{"compound": "ThCu2P2 (11-20) surface", "space_group": "P-3m1", "system": "d_slab = 4.0 Å", "method": "r2SCAN+SOC", "remark": "doubtful: it includes the strain energy of another functional's geometry", "surface energy γ [J/m²]": 1.0}
{"compound": "Sc4AgCu2Ga (10-10) surface", "space_group": "R-3m", "system": "d_slab = 6.7 Å", "method": "N12", "remark": "doubtful: it includes the strain energy of another functional's geometry", "surface energy γ [J/m²]": 1.6}
{"compound": "FeSeO4 (100) surface", "space_group": "Pmn21", "system": "d_slab = 11.9 Å", "method": "HSE12", "remark": "not the ground state; doubtful: the cell isn't fully relaxed", "surface energy γ [J/m²]": 0.4}
{"compound": "Li2NbVSe4 (11-20) surface", "space_group": "P-6m2", "system": "d_slab = 6.8 Å", "method": "DFT-PBEsol", "surface energy γ [J/m²]": 1.2}